Within ωB97X-D3(BJ), gaseous GeClBr3⁺ (doublet, cation of: tribromochlorogermane) is found to have a maximum bond angle θ(Br-Ge-Cl) of 118 degrees.